Simulation summary

a (130)-oriented Au1 Pb1 Pd1 surface (Cmcm) was studied in the study of adsorption in HSE06 (starting from r²SCAN's structures), where its ΔE_C* (HSE06) equals 4.644 eV, its adsorption energy E_ads of CH3 calculated with the HSE06 hybrid functional equals 1.28 eV and its ΔE_ads(C) − ΔE_ads(CH3) (HSE06) equals 3.36 eV.